Calculated properties

[DFT-LDA] MoS2, sheet, two layers, turned 180°, S over S: electron affinity χ = 4.23 eV
[PBE+D3(BJ)] InS, sheet, two layers, turned 180°, S over S: electron affinity χ = 4.64 eV
[r²SCAN] BiScSe2Te, 2D slab, bilayer, 0° twist, Te atop Sc (remark: doubtful): electron affinity χ = 6.26 eV
[GGA-PBEsol] CdSc2Se4, sheet, two layers, turned 180°, Se over Sc (remark: doubtful): electron affinity χ = 4.30 eV